[LAK on r2SCAN geometries] amorphous InGaZnO4, O atom (bonded to 1 In, 1 Ga and 2 Zn; 3.36 Å from the defect) at an O vacancy (charge +2; the missing O was bonded to 1 In, 1 Ga and 1 Zn; nearest metals Ga at 2.1 Å, Zn at 2.1 Å, In at 2.5 Å, Ga at 3.0 Å and Zn at 3.4 Å) (remark: such values missed their lab check; a learned potential made the glass): ¹⁷O QCC (C_Q) = -2.41 MHz